Computed values

monoclinic tungstia (space group P2₁/c) (uniaxial [100] strain of -2.4%) was studied in PBE, where its energy difference ΔE with respect to the unstrained lattice equals 1.365 meV/atom.